First-principles data

| crystal | space group | method | formation energy [eV per atom] |
|---|---|---|---|
| KGeF3 | R3c | PBEsol | -2.4 |